First-principles data

At the r2SCAN level, tetragonal Zr2N2Po [I4/mmm, tetragonal] (remark: with spin-orbit coupling) shows a formation energy ΔE_cp relative to the most competing phases of 114 meV atom⁻¹.